{"compound": "In-Ga-Zn oxide (amorphous, 2:1:1 metal atomic ratio)", "system": "O atom (bonded to 2 Ga and 1 Zn; to 1 In, 2 Ga and 1 Zn without the defect; 2.65 Å from the defect) at interstitial H (charge -1; as a hydroxyl; nearest metals Ga at 2.4 Å, In at 2.5 Å, Ga at 2.7 Å, Zn at 2.7 Å and In at 2.7 Å)", "method": "LAK on r²SCAN geometries", "remark": "such values missed their lab check; a learned potential made the glass; metals trap two of the electrons, and in HSE06 such forms are almost never as stable as charge +1; includes a lasting rearrangement of the glass", "¹⁷O quadrupolar coupling constant C_Q [MHz]": -3.05}
{"compound": "amorphous In-Zn oxide (In:Zn = 1:1)", "system": "O atom (bonded to 1 In and 3 Zn; 2.77 Å from the defect) at an O vacancy (charge 0; the missing O was bonded to 1 In and 2 Zn; nearest metals In at 1.2 Å, Zn at 1.8 Å, Zn at 1.8 Å, In at 3.4 Å and Zn at 3.5 Å)", "method": "DFT (r2SCAN)", "remark": "such values missed their lab check; a learned potential made the glass", "¹⁷O quadrupolar coupling constant C_Q [MHz]": 1.37, "asymmetry parameter of the nuclear quadrupole interaction": 0.54}
{"compound": "amorphous In-Ga oxide (In:Ga = 2:1)", "system": "O atom (bonded to 2 In and 1 Ga; 2.47 Å from the defect) at an O vacancy with one H 4.4 Å away (charge +1; as H on metal; the missing O was bonded to 1 In and 2 Ga; the metals nearest to the vacant site are Ga at 2.1 Å, Ga at 2.5 Å, In at 2.7 Å, In at 3.1 Å and Ga at 3.2 Å)", "method": "HSE06 on r²SCAN geometries", "remark": "such values missed their lab check; a learned potential made the glass", "¹⁷O quadrupolar coupling constant C_Q [MHz]": 4.91}
{"compound": "In-Ga-Zn oxide (amorphous, 1:1:2 metal atomic ratio)", "system": "O atom (bonded to 1 Ga and 2 Zn; 2.70 Å from the defect) at an O vacancy (charge 0; the missing O was bonded to 2 Ga and 1 Zn; nearest metals Ga at 1.5 Å, Ga at 1.7 Å, Zn at 2.0 Å, Zn at 3.5 Å and Ga at 3.6 Å)", "method": "HSE06 on r²SCAN geometries", "remark": "such values missed their lab check; a learned potential made the glass; the sign means little, as η is near 1", "¹⁷O quadrupolar coupling constant C_Q [MHz]": 3.77}
{"compound": "a-GaZnO (Ga:Zn = 5:1)", "system": "O atom (bonded to 3 Ga; 2.66 Å from the defect) at an O vacancy with one H 2.1 Å away (charge -1; as H on metal; the missing O was bonded to 3 Ga; the metals nearest to the vacant site are Ga at 1.5 Å, Ga at 1.7 Å, Ga at 2.5 Å, Ga at 3.5 Å and Zn at 3.5 Å)", "method": "DFT (r2SCAN)", "remark": "such values missed their lab check; a learned potential made the glass; metals trap two of the electrons", "¹⁷O quadrupolar coupling constant C_Q [MHz]": 4.91, "asymmetry parameter of the nuclear quadrupole interaction": 0.82}
{"compound": "amorphous In-Ga-Zn oxide (In:Ga:Zn = 1:1:4)", "system": "O atom (bonded to 1 In, 1 Ga and 1 Zn; 3.26 Å from the defect) at an O vacancy (charge 0; the missing O was bonded to 2 In and 2 Zn; nearest metals In at 1.5 Å, Zn at 1.8 Å, Zn at 2.2 Å, Ga at 3.0 Å and In at 3.1 Å)", "method": "LAK on r²SCAN geometries", "remark": "such values missed their lab check; a learned potential made the glass", "¹⁷O quadrupolar coupling constant C_Q [MHz]": 3.46}
{"compound": "In-Ga-Zn oxide (amorphous, 3:2:1 metal atomic ratio)", "system": "O atom (bonded to 3 In and 1 Ga at 1.86 to 2.32 Å), defect-free, melt-quenched sample 6", "method": "DFT (r2SCAN)", "remark": "such values missed their lab check; a learned potential made the glass", "¹⁷O quadrupolar coupling constant C_Q [MHz]": -3.59, "asymmetry parameter of the nuclear quadrupole interaction": 0.32}
{"compound": "a-InGaO (In:Ga = 1:1)", "system": "O atom (bonded to 4 Ga at 1.85 to 2.25 Å), defect-free, melt-quenched sample 5", "method": "DFT (r2SCAN)", "remark": "such values missed their lab check; a learned potential made the glass", "¹⁷O quadrupolar coupling constant C_Q [MHz]": 3.72, "asymmetry parameter of the nuclear quadrupole interaction": 0.46}
{"compound": "In-Ga-Zn oxide (amorphous, 2:1:3 metal atomic ratio)", "system": "O atom (of a hydroxyl; neighbours In at 2.12 Å (which has 4 O), In at 2.32 Å (5 O), In at 2.60 Å (6 O); H at 0.973 Å; 0.97 Å from the defect) at interstitial H (charge +1; as a hydroxyl; nearest metals In at 2.5 Å, In at 2.7 Å, In at 2.8 Å, Zn at 2.9 Å and Zn at 3.1 Å)", "method": "HSE06 on r²SCAN geometries", "remark": "such values missed their lab check; a learned potential made the glass", "¹⁷O quadrupolar coupling constant C_Q [MHz]": -5.80, "asymmetry parameter of the nuclear quadrupole interaction": 0.85}
{"compound": "In-Ga-Zn oxide (amorphous, 2:3:1 metal atomic ratio)", "system": "O atom (bonded to 1 In and 2 Ga; to 1 In and 3 Ga without the defect; 3.65 Å from the defect) at interstitial H (charge -1; as a hydroxyl; nearest metals Ga at 2.3 Å, Zn at 2.5 Å, In at 2.6 Å, Ga at 3.1 Å and In at 3.1 Å)", "method": "DFT (r2SCAN)", "remark": "such values missed their lab check; a learned potential made the glass; metals trap two of the electrons, and in HSE06 such forms are almost never as stable as charge +1; includes a lasting rearrangement of the glass", "¹⁷O quadrupolar coupling constant C_Q [MHz]": 5.80, "asymmetry parameter of the nuclear quadrupole interaction": 0.11}
{"compound": "In-Ga-Zn oxide (amorphous, 10:1:1 metal atomic ratio)", "system": "O atom (bonded to 2 In and 1 Ga; 2.69 Å from the defect) at an O vacancy holding two H (charge 0; as two H on metals; the missing O was bonded to 3 In and 1 Ga; nearest metals Ga at 1.8 Å, In at 2.3 Å, In at 2.4 Å, In at 2.5 Å and In at 3.6 Å)", "method": "LAK on r²SCAN geometries", "remark": "such values missed their lab check; a learned potential made the glass; includes a lasting rearrangement of the glass", "¹⁷O quadrupolar coupling constant C_Q [MHz]": 3.44}
{"compound": "amorphous In-Ga-Zn oxide (In:Ga:Zn = 4:1:1)", "system": "O atom (bonded to 2 In and 1 Ga; 3.33 Å from the defect) at interstitial H (charge -1; as H on metal; nearest metals Ga at 1.6 Å, In at 2.8 Å, In at 3.1 Å, In at 3.3 Å and Ga at 3.3 Å)", "method": "DFT (r2SCAN)", "remark": "such values missed their lab check; a learned potential made the glass; usually not the lowest form at this charge", "¹⁷O quadrupolar coupling constant C_Q [MHz]": 4.09, "asymmetry parameter of the nuclear quadrupole interaction": 0.33}
{"compound": "a-InZnO (In:Zn = 5:1)", "system": "O atom (bonded to 3 In at 2.08 to 2.14 Å), defect-free, melt-quenched sample 4", "method": "DFT (r2SCAN)", "remark": "such values missed their lab check; a learned potential made the glass", "¹⁷O quadrupolar coupling constant C_Q [MHz]": 4.93, "asymmetry parameter of the nuclear quadrupole interaction": 0.33}
{"compound": "a-InZnO (In:Zn = 2:1)", "system": "O atom (bonded to 2 In and 2 Zn; 3.08 Å from the defect) at an O vacancy (charge 0; the missing O was bonded to 3 In; nearest metals In at 1.6 Å, In at 2.0 Å, In at 2.1 Å, Zn at 3.6 Å and Zn at 3.6 Å)", "method": "HSE06 on r²SCAN geometries", "remark": "such values missed their lab check; a learned potential made the glass", "¹⁷O quadrupolar coupling constant C_Q [MHz]": -3.95}
{"compound": "amorphous-phase Ga2O3", "system": "O atom (bonded to 3 Ga; 3.24 Å from the defect) at interstitial H (charge -1; as H on metal; nearest metals Ga at 1.6 Å, Ga at 2.5 Å, Ga at 3.0 Å, Ga at 3.2 Å and Ga at 3.3 Å)", "method": "DFT (r2SCAN)", "remark": "such values missed their lab check; a learned potential made the glass; usually not the lowest form at this charge; includes a lasting rearrangement of the glass", "¹⁷O quadrupolar coupling constant C_Q [MHz]": 5.35, "asymmetry parameter of the nuclear quadrupole interaction": 0.49}
{"compound": "In-Ga-Zn oxide (amorphous, 3:1:1 metal atomic ratio)", "system": "O atom (bonded to 3 In and 1 Ga; 3.06 Å from the defect) at an O vacancy (charge 0; the missing O was bonded to 3 In; nearest metals In at 1.7 Å, In at 1.9 Å, In at 2.0 Å, In at 3.6 Å and Zn at 3.7 Å)", "method": "HSE06 on r²SCAN geometries", "remark": "such values missed their lab check; a learned potential made the glass", "¹⁷O quadrupolar coupling constant C_Q [MHz]": -2.11}